Simulation summary

TaNbRu6 (space group P4/mmm) (+0.8% biaxial strain in the (001) plane) was studied in LDA, where its strain perpendicular to the (001) plane equals -0.923 %.

Within PBEsol, W8CoNiSi2 (space group P422, #89) (under biaxial strain of -4.5% in the (001) plane) is found to have a strain perpendicular to the (001) plane of 4.247 %.

rutile MgF2 (space group P42/mnm) (-3.6% biaxial strain in the (001) plane) was studied in PBEsol, where its strain perpendicular to the (001) plane equals 2.619 %.

Within PBEsol, CaBrCl (space group P2/m, #10) (under biaxial strain of -2.4% in the (001) plane) (remark: doubtful) is found to have a strain perpendicular to the (001) plane of 2.415 %.

MnFeNi6 (space group P4/mmm, #123) (under biaxial strain of +0.5% in the (001) plane) was studied in PBEsol, where its strain perpendicular to the (001) plane equals -0.551 %.

CsGaRe2O6 (space group P4/mmm, #123) (under biaxial strain of -3% in the (001) plane) was studied in PBEsol, where its strain perpendicular to the (001) plane equals 1.158 %.

Cs2SnBrI5 (space group I4mm, #107) (under biaxial strain of -1.2% in the (001) plane) was studied in PBEsol, where its strain perpendicular to the (001) plane equals 1.222 %.

Ruddlesden-Popper Sr3Mo2O7 (space group I4/mmm) (+1% biaxial strain in the (001) plane) was studied in PBE, where its strain perpendicular to the (001) plane equals -0.754 %.

Within PBEsol, MnFePdNi5 (space group P4/mmm, #123) (under biaxial strain of -0.75% in the (001) plane) is found to have a strain perpendicular to the (001) plane of 0.869 %.

Within PBE, ZrCuInBi (space group P4/nmm, #129) (under biaxial strain of +2% in the (001) plane) (remark: doubtful) is found to have a strain perpendicular to the (001) plane of -2.111 %.

Ni6InAs (space group P4/mmm, #123) (under biaxial strain of -1% in the (001) plane) was studied in PBE, where its strain perpendicular to the (001) plane equals 1.153 %.

Within PBEsol, ordered AlP0.8As0.2 (space group I-4, #82) (under biaxial strain of -1% in the (001) plane) is found to have a strain perpendicular to the (001) plane of 1.019 %.

BaSr2Ti3O9 (space group P4/mmm) (+0.8% biaxial strain in the (001) plane) was studied in r²SCAN, where its strain perpendicular to the (001) plane equals -0.501 %.

BaPbHf2O6 (space group P4/mmm) (-2.4% biaxial strain in the (001) plane) was studied in r²SCAN, where its strain perpendicular to the (001) plane equals 1.377 %.

ScGaAl2N4 (space group P-42m, #111) (under biaxial strain of +1.6% in the (001) plane) was studied in PBEsol, where its strain perpendicular to the (001) plane equals -2.081 %.

HfZr2NbO8 (space group P-4m2, #115) (under biaxial strain of +1.5% in the (001) plane) was studied in PBE, where its strain perpendicular to the (001) plane equals -0.637 %.

Within r²SCAN, Y3Si6N11 (space group P4bm, #100) (under biaxial strain of +3% in the (001) plane) is found to have a strain perpendicular to the (001) plane of -1.069 %.

BaCaHfTiO6 (space group I-4, #82) (under biaxial strain of -1.5% in the (001) plane) was studied in LDA, where its strain perpendicular to the (001) plane equals 1.036 %.

ZrSiO4 (space group I41/amd) (+0.75% biaxial strain in the (001) plane) was studied in PBEsol, where its strain perpendicular to the (001) plane equals -0.466 %.

Within PBEsol, SbTe4 (space group P4/mcc, #124) (under biaxial strain of +1.6% in the (001) plane) is found to have a strain perpendicular to the (001) plane of -1.582 %.

Within PBE, Fe3Ni2 (space group P4/mmm) (+2.4% biaxial strain in the (001) plane) is found to have a strain perpendicular to the (001) plane of -2.513 %.

Within PBEsol, La2CoCuSb4 (space group P-4m2) (+0.75% biaxial strain in the (001) plane) is found to have a strain perpendicular to the (001) plane of -0.736 %.

Within PBE, HfZrGe2O8 (space group I-4, #82) (under biaxial strain of -3% in the (001) plane) is found to have a strain perpendicular to the (001) plane of 2.875 %.

Cu2PbGeS4 (space group I-4, #82) (under biaxial strain of -2.4% in the (001) plane) was studied in r²SCAN, where its strain perpendicular to the (001) plane equals 3.245 %.

Within PBE, TiVO4 (space group I-4m2) (+3.6% biaxial strain in the (001) plane) is found to have a strain perpendicular to the (001) plane of -4.635 %.

Within PBE, Fe3Pt2Co3 (space group P-4m2, #115) (under biaxial strain of -0.5% in the (001) plane) is found to have a strain perpendicular to the (001) plane of 0.613 %.

La2AuZn (space group P4/mmm, #123) (under biaxial strain of +1.6% in the (001) plane) was studied in PBE, where its strain perpendicular to the (001) plane equals -1.678 %.

BaCaMn2O6 (space group P4/mmm, #123) (under biaxial strain of +0.5% in the (001) plane) was studied in PBE (remark: not the ground state), where its strain perpendicular to the (001) plane equals -0.360 %.

defect chalcopyrite HgIn2Se4 (under biaxial strain of -1.5% in the (001) plane) was studied in PBE, where its strain perpendicular to the (001) plane equals 1.543 %.

LaAgPb5 (space group P4/mmm, #123) (under biaxial strain of -0.75% in the (001) plane) was studied in PBEsol, where its strain perpendicular to the (001) plane equals 1.044 %.

Within PBE, Pt5HgP (space group P4/mmm) (+2.4% biaxial strain in the (001) plane) is found to have a strain perpendicular to the (001) plane of -2.526 %.

Within PBE, tetragonal K2SnBr6 (under biaxial strain of +1.2% in the (001) plane) is found to have a strain perpendicular to the (001) plane of -1.146 %.